First-principles data

* Ga5Sr3 in No. 194: r2SCAN meta-GGA magnetic moment 0.00 μB per atom
* Cu3SiO4 in No. 121: r2SCAN+U+rVV10 magnetic moment 0.00 μB per atom
* ZrGeO4 in No. 88: r2SCAN+rVV10 magnetic moment 0.00 μB per atom
* Cu3Ni7 in No. 166: r2SCAN meta-GGA (remark: the magnetic order is undecided) magnetic moment 0.00 μB per atom; vs experiment: Cu0.3Ni0.7 (alloy): saturation moment per atom = 0.17 μB (150 K, 23.4 nm thick film, at 4.5 kOe, polarized neutron reflectometry)
* In3Pt12Ti in No. 123: r2SCAN meta-GGA magnetic moment 0.00 μB per atom
* InAsSe3 in R3m: r2SCAN+rVV10 magnetic moment 0.00 μB per atom
* Li2CrO3 in C2/c: r2SCAN+U magnetic moment 0.00 μB per atom
* OsCo3Tm2 in No. 194: revTPSS (remark: 4f moments left out; the magnetic order is undecided) magnetic moment 0.00 μB per atom
* Zr2YN3 in No. 12: r2SCAN meta-GGA magnetic moment 0.00 μB per atom
* HgPt2Po3 in No. 164: r2SCAN meta-GGA magnetic moment 0.00 μB per atom
* La4NiSi5O18 in P1: r2SCAN0 (remark: the magnetic order is undecided) magnetic moment 0.07 μB per atom
* Sc3SiSe2 in No. 15: r2SCAN meta-GGA magnetic moment 0.00 μB per atom
* Al5Ra3 in No. 194: r2SCAN meta-GGA magnetic moment 0.00 μB per atom
* Y3SiS2 in Immm: r2SCAN+rVV10 magnetic moment 0.00 μB per atom
* BiSb3S6 in No. 11: r2SCAN+rVV10 magnetic moment 0.00 μB per atom
* PaSr2F11 in No. 72: r2SCAN meta-GGA magnetic moment 0.00 μB per atom